DFT results

1. Al1 Nb1 O6 Sr2 in I4/m, tetragonal: MS1 (remark: doubtful) effective mass of electrons 0.94 m0